DFT results

## Ga3AlP4 (space group P-43m), Pd on Ga's site, an ordered alloy
HSE06 results
minimum Pd–P interatomic distance in charge state +1: 2.31 angstrom
off-center displacement of Pd (charge state +1): 0.27 angstrom
minimum Pd–P interatomic distance in charge state -2: 2.35 angstrom
off-center displacement of Pd (charge state -2): 0.02 angstrom
minimum Pd–P interatomic distance in charge state -3: 2.33 angstrom
off-center displacement of Pd (charge state -3): 0.01 angstrom